Formula, Functional, Shortest distance to an Re atom at the bottom of the step [angstrom], Bader charge at the step's foot [e], Unsigned Hirshfeld atomic spin moment at the foot of the step [Bohr magnetons]
a single Nb adatom at an A step (with a square microfacet) of Re(0001), r2SCAN+rVV10, 2.57, 0.77, 0.00